crystal, system, functional, remark, "E(+3/+2) − E_v, m-HfO2 [eV]"
near-interface V_O–H defect in the m-HfO2(001)/a-SiO2 stack, "within monoclinic HfO2, 2.5 Å away from interface no. 1", HSE06, one site in one model; a metastable level; the passivant doesn't stay bonded at the defect; its depth differs with its charge; this method missed its lab check, 3.29